DFT results

1. NiHgK4O4 [I41/amd]: r2SCAN+U bulk modulus 34 GPa